DFT results

* VCl4/Cu(111), clean surface, coverage 1.14 × 10¹⁴ cm⁻², molecular state: vdW-DF2 shortest bond from adsorbate V to surface Cu 2.51 Å